Within r²SCAN, Ho3LiGe2O8F2 [C2/c] is found to have a rms displacement at 298 K (Ge, a) of 0.068 Å, a rms displacement at 298 K (Ge, b) of 0.059 Å, a rms displacement at 298 K (Ge, c) of 0.064 Å, a rms displacement at 298 K (O, a) of 0.086 Å, a rms displacement at 298 K (O, b) of 0.080 Å and a rms displacement at 298 K (O, c) of 0.084 Å. melilite-type MgSr2Ge2O7 was studied in r²SCAN, where its rms displacement at 298 K (Sr, c) equals 0.092 Å, its rms displacement at 298 K (Sr, perpendicular to c) equals 0.101 Å, its rms displacement at 298 K (Mg, c) equals 0.093 Å, its rms displacement at 298 K (Mg, perpendicular to c) equals 0.081 Å, its rms displacement at 298 K (Ge, c) equals 0.073 Å and its rms displacement at 298 K (Ge, perpendicular to c) equals 0.078 Å. Within r2SCAN+U, Sn2MnO6 [P42/mnm] is found to have a rms displacement at 298 K (Mn, c) of 0.047 Å, a rms displacement at 298 K (Mn, perpendicular to c) of 0.053 Å, a rms displacement at 298 K (Sn, c) of 0.047 Å, a rms displacement at 298 K (Sn, perpendicular to c) of 0.056 Å, a rms displacement at 298 K (O, c) of 0.061 Å and a rms displacement at 298 K (O, perpendicular to c) of 0.076 Å. orthorhombic TiLa2O5 was studied in r²SCAN, where its rms displacement at 298 K (La, a) equals 0.073 Å, its rms displacement at 298 K (La, b) equals 0.065 Å, its rms displacement at 298 K (La, c) equals 0.078 Å, its rms displacement at 298 K (Ti, a) equals 0.064 Å, its rms displacement at 298 K (Ti, b) equals 0.095 Å and its rms displacement at 298 K (Ti, c) equals 0.069 Å. orthorhombic perovskite MgNaH3 was studied in r²SCAN, where its rms displacement at 298 K (H, a) equals 0.170 Å, its rms displacement at 298 K (H, b) equals 0.169 Å and its rms displacement at 298 K (H, c) equals 0.166 Å. α-MoNiO4 [C2/m] was studied in r2SCAN+U, where its rms displacement at 298 K (O, a) equals 0.088 Å, its rms displacement at 298 K (O, b) equals 0.090 Å and its rms displacement at 298 K (O, c) equals 0.088 Å. TaTi5C6 [C2/m] was studied in r²SCAN, where its rms displacement at 298 K (Ti, a) equals 0.051 Å, its rms displacement at 298 K (Ti, b) equals 0.050 Å, its rms displacement at 298 K (Ti, c) equals 0.050 Å, its rms displacement at 298 K (Ta, a) equals 0.046 Å, its rms displacement at 298 K (Ta, b) equals 0.046 Å and its rms displacement at 298 K (Ta, c) equals 0.046 Å. Within r2SCAN+rVV10, SnCsS3 [P-1] is found to have a rms displacement at 298 K (S, a) of 0.129 Å, a rms displacement at 298 K (S, b) of 0.195 Å and a rms displacement at 298 K (S, c) of 0.152 Å. HfB2O5 [P21/c] was studied in r²SCAN, where its rms displacement at 298 K (O, a) equals 0.059 Å, its rms displacement at 298 K (O, b) equals 0.062 Å and its rms displacement at 298 K (O, c) equals 0.061 Å. La2ZnVO6 [P21/c] was studied in r2SCAN+U, where its rms displacement at 298 K (La, a) equals 0.076 Å, its rms displacement at 298 K (La, b) equals 0.079 Å, its rms displacement at 298 K (La, c) equals 0.072 Å, its rms displacement at 298 K (Zn, a) equals 0.073 Å, its rms displacement at 298 K (Zn, b) equals 0.074 Å and its rms displacement at 298 K (Zn, c) equals 0.071 Å. Sm3NaGeS7 [P63] was studied in r²SCAN, where its rms displacement at 298 K (Na, c) equals 0.096 Å, its rms displacement at 298 K (Na, perpendicular to c) equals 0.096 Å, its rms displacement at 298 K (Sm, c) equals 0.092 Å, its rms displacement at 298 K (Sm, perpendicular to c) equals 0.085 Å, its rms displacement at 298 K (Ge, c) equals 0.073 Å and its rms displacement at 298 K (Ge, perpendicular to c) equals 0.087 Å. Within r²SCAN, Ni2LaP2 [I4/mmm] is found to have a rms displacement at 298 K (La, c) of 0.082 Å, a rms displacement at 298 K (La, perpendicular to c) of 0.074 Å, a rms displacement at 298 K (Ni, c) of 0.102 Å, a rms displacement at 298 K (Ni, perpendicular to c) of 0.092 Å, a rms displacement at 298 K (P, c) of 0.097 Å and a rms displacement at 298 K (P, perpendicular to c) of 0.083 Å. Within r²SCAN, Li4WO5 [P-1] is found to have a rms displacement at 298 K (Li, a) of 0.119 Å, a rms displacement at 298 K (Li, b) of 0.130 Å, a rms displacement at 298 K (Li, c) of 0.123 Å, a rms displacement at 298 K (W, a) of 0.066 Å, a rms displacement at 298 K (W, b) of 0.077 Å and a rms displacement at 298 K (W, c) of 0.061 Å. simmonsite (AlLiNa2F6) was studied in r²SCAN, where its rms displacement at 298 K (Al, a) equals 0.080 Å, its rms displacement at 298 K (Al, b) equals 0.079 Å, its rms displacement at 298 K (Al, c) equals 0.079 Å, its rms displacement at 298 K (F, a) equals 0.107 Å, its rms displacement at 298 K (F, b) equals 0.107 Å and its rms displacement at 298 K (F, c) equals 0.107 Å. Within r²SCAN, InPdSr [Pnma] is found to have a rms displacement at 298 K (In, a) of 0.107 Å, a rms displacement at 298 K (In, b) of 0.105 Å and a rms displacement at 298 K (In, c) of 0.100 Å. MgCaSrSbAs [Cmc21] was studied in r2SCAN+rVV10, where its rms displacement at 298 K (As, a) equals 0.084 Å, its rms displacement at 298 K (As, b) equals 0.100 Å and its rms displacement at 298 K (As, c) equals 0.125 Å.